{"formula": "Ti6Nb2Mo", "sg": "#164", "xc": "r²SCAN", "reflectance at a wavelength of 450 nm [%]": 49, "reflectance at a wavelength of 550 nm [%]": 49, "reflectance at a wavelength of 633 nm [%]": 54, "reflectance at a wavelength of 650 nm [%]": 55}
{"formula": "Cr2Rh6Ir", "sg": "#12", "xc": "r²SCAN", "atomic volume [Å3/atom]": 14}
{"formula": "La2RuAg", "sg": "#38", "case": "ruthenium-99 Mössbauer spectra", "xc": "r²SCAN", "Ru Mössbauer isomer shift with respect to ruthenium metal [mm/s]": -0.33, "Ru Mössbauer quadrupole coupling constant e²qQ [mm/s]": 0.37, "main component Vzz of the EFG tensor at Ru [×10²¹ V/m²]": 4.78, "EFG asymmetry parameter η at the Ru site": 0.97}
{"formula": "K2Ge(IO3)6", "sg": "#148", "xc": "r²SCAN", "mean Bader charge on potassium atoms [e]": 0.90, "mean Bader charge on germanium atoms [e]": 2.59, "mean Bader charge on iodine atoms [e]": 2.71, "mean Bader charge on oxygen atoms [e]": -1.15}
{"formula": "C8H10O4", "sg": "#2", "xc": "HSE", "theoretical bandgap energy [eV]": 3.4}
{"formula": "Mg3Pd3Ga2", "sg": "#63", "xc": "r²SCAN", "real part of the dielectric constant at a wavelength of 633 nm": -15, "ε2 at 633 nm": 10}
{"formula": "Ti3Pd4In2", "sg": "#12", "xc": "r²SCAN", "E_f [eV per atom]": -0.6}
{"formula": "TiNbP2", "sg": "#164", "xc": "r²SCAN", "reflectance dip wavelength [nm]": 470, "reflectivity at the dip [%]": 46}
{"formula": "BaSrSiS4", "sg": "#11", "xc": "HSE", "theoretical smallest direct gap [eV]": 4.02, "theoretical Eg^SOC [eV]": 3.95}
{"formula": "Hf10Sn7", "sg": "#162", "xc": "r²SCAN", "atomic volume [Å3/atom]": 22}
{"formula": "HfTa3Co2", "sg": "Fmm2", "xc": "r²SCAN", "real part of the dielectric constant at a wavelength of 633 nm": -3.1, "ε2 at 633 nm": 28}
{"formula": "Ba2Hg3Sb2", "sg": "#12", "xc": "HSE", "theoretical bandgap energy [eV]": 0.0}
{"formula": "Cu3Au2Si", "sg": "#8", "xc": "r²SCAN", "Cu 3d electron count per atom (filled states)": 9.8, "copper 3d band centre (filled states only, Fermi level at zero) [eV]": -3.08, "Au 5d electron count per atom (filled states)": 9.7, "gold 5d band centre (filled states only, Fermi level at zero) [eV]": -5.45, "Si 3p electron count per atom (filled states)": 3.3, "silicon 3p band centre (filled states only, Fermi level at zero) [eV]": -4.64}
{"formula": "BaCu2CoSe4", "sg": "#40", "xc": "r²SCAN", "Se 4p electron count per atom (filled states)": 4.9, "selenium 4p band centre (filled states only, Fermi level at zero) [eV]": -2.87}
{"formula": "K3ZnFe2F9", "sg": "#5", "xc": "HSE", "max abs(m) in Fe atomic spheres [μ_B]": 3.44}
{"formula": "Ti4Ni2As3", "sg": "#38", "xc": "r²SCAN", "main component Vzz of the EFG tensor at Ni [×10²¹ V/m²]": 1.13, "EFG asymmetry parameter η at the Ni site": 0.37, "magnitude of e²qQ/h at the Ni site [MHz]": 4.43, "highest NQR transition frequency for Ni [MHz]": 2.26}
{"formula": "GdU4N4S5", "sg": "#139", "xc": "r²SCAN", "theoretical Eg^SOC [eV]": 0.00}
{"formula": "MgInRhO4", "sg": "#91", "xc": "r²SCAN", "B/G ratio": 3.37, "longitudinal acoustic velocity [km s⁻¹]": 6.30, "transverse sound velocity [km s⁻¹]": 2.90, "Debye-averaged speed of sound [km s⁻¹]": 3.27, "Debye temperature θD [K]": 430, "glass limit of κ_lat [W/m·K]": 1.3}
{"formula": "V14WRu", "sg": "#65", "xc": "r²SCAN", "average Bader volume of V [Å³]": 12.5, "average Bader volume of W [Å³]": 19.8, "average Bader volume of Ru [Å³]": 19.8}
{"formula": "Cs2RuF6", "sg": "#139", "xc": "r²SCAN", "E_f [eV per atom]": -2.6}
{"formula": "BaSr2Mg2In2", "sg": "#166", "xc": "r²SCAN", "reflectance dip wavelength [nm]": 460, "reflectivity at the dip [%]": 46}
{"formula": "Sr2Pd6GaSn", "sg": "C2/m", "xc": "r²SCAN", "Sn 5s electron count per atom (filled states)": 1.4, "tin 5s band centre (filled states only, Fermi level at zero) [eV]": -8.02, "Sn 5p electron count per atom (filled states)": 2.9, "tin 5p band centre (filled states only, Fermi level at zero) [eV]": -3.02}
{"formula": "ZrF4·3H2O", "sg": "#14", "xc": "r²SCAN+rVV10 shifted to the HSE06 gap", "static index of refraction (electronic only)": 1.51, "ion-clamped dielectric constant": 2.28, "optical constant n at 589 nm": 1.52, "Δn(λ → ∞)": 0.058, "Δn at 589 nm": 0.059, "Abbe number": 79}
{"formula": "Na3Co5O10", "sg": "Cm", "xc": "r²SCAN+U", "mean Bader charge on sodium atoms [e]": 0.88, "mean Bader charge on cobalt atoms [e]": 1.56, "mean Bader charge on oxygen atoms [e]": -1.05}